Calculated properties

DFT-r2SCAN gives anticotunnite Na2S a density ρ of 2.05 g/cm3, an energy relative to competing phases of 35 meV atom⁻¹ and a crystal binding energy relative to isolated atoms of 2.94 eV atom⁻¹. In experiments on Na2S (Fm-3m), the density is 1.86 g/cm³ (printed as specific gravity) and the cohesive energy is 2.94 eV per atom (heats of formation).
r²SCAN+rVV10 predicts that In5SnSb3Te (P1) has a density ρ of 5.60 g/cm3, an energy relative to competing phases of 10 meV atom⁻¹ and a crystal binding energy relative to isolated atoms of 2.96 eV atom⁻¹.
DFT-r2SCAN gives Mn4Fe5Co6Si5 (I-4) a density ρ of 7.65 g/cm3, an energy relative to competing phases of 56 meV atom⁻¹, a crystal binding energy relative to isolated atoms of 4.74 eV atom⁻¹ and an electronic density of states at the Fermi level N(EF) of 0.53 per eV per atom.
r²SCAN+rVV10 predicts that NaSrSb (P-62m) has a density ρ of 4.09 g/cm3, an energy relative to competing phases of -79 meV atom⁻¹ and a crystal binding energy relative to isolated atoms of 2.99 eV atom⁻¹.
DFT-r2SCAN predicts that Ti2Ni3Be (P6_3/mmc) has a density ρ of 6.58 g/cm3, a crystal binding energy relative to isolated atoms of 4.93 eV atom⁻¹ and an electronic density of states at the Fermi level N(EF) of 0.97 per eV per atom.
DFT-r2SCAN predicts that Sm2SbN (P4/nmm) has a density ρ of 7.42 g/cm3, an energy relative to competing phases of 35 meV atom⁻¹ and an electronic density of states at the Fermi level N(EF) of 0.098 per eV per atom.
DFT-r2SCAN predicts that Ta5Si3C Nowotny phase has a density ρ of 12.79 g/cm3, an energy relative to competing phases of 1 meV atom⁻¹, a crystal binding energy relative to isolated atoms of 7.42 eV atom⁻¹ and an electronic density of states at the Fermi level N(EF) of 0.41 per eV per atom.
DFT-PBE predicts that LaIr2BeSi (P4/nmm) has a density ρ of 11.01 g/cm3, an energy relative to competing phases of 16 meV atom⁻¹, a crystal binding energy relative to isolated atoms of 6.26 eV atom⁻¹ and an electronic density of states at the Fermi level N(EF) of 0.40 per eV per atom.
DFT-r2SCAN gives UO3 (P2/m) a density ρ of 6.31 g/cm3, an energy relative to competing phases of 25 meV atom⁻¹ and a crystal binding energy relative to isolated atoms of 6.69 eV atom⁻¹. Measurements on UO3 (γ) find a density of 8.02 g/cm³.
DFT-r2SCAN predicts that Y2InAs (Pmmn) has a density ρ of 5.77 g/cm3, an energy relative to competing phases of 32 meV atom⁻¹, a crystal binding energy relative to isolated atoms of 4.56 eV atom⁻¹ and an electronic density of states at the Fermi level N(EF) of 0.39 per eV per atom.
DFT-r2SCAN predicts that Ra3MoO6 (R-3) has a density ρ of 8.02 g/cm3, an energy relative to competing phases of 8 meV atom⁻¹ and a crystal binding energy relative to isolated atoms of 5.37 eV atom⁻¹.
DFT-r2SCAN gives Li3LuP2 (P-3m1) a density ρ of 4.62 g/cm3, an energy relative to competing phases of 7 meV atom⁻¹ and a crystal binding energy relative to isolated atoms of 3.76 eV atom⁻¹.